zinc-blende GaAs (F-43m), Si on As's site next to Si on As's site, charge -1, spin 1/2, about C2v symmetry, nucleus: As with 4 Ga at 2.44 to 2.48 Å, 4.01 Å from the atom with the most spin, mean of 4 alike | DFT-HSE06 (remark: probably depends on the cell's size; the isotropic part lacks core polarization; in a test radical the isotropic part was over 25% off the all-electron value) | ⁷⁵As A-tensor principal value closest to zero -2.83 MHz | ⁷⁵As principal hyperfine coupling constant of intermediate magnitude -3.02 MHz | ⁷⁵As principal hyperfine coupling constant of largest magnitude 16.4 MHz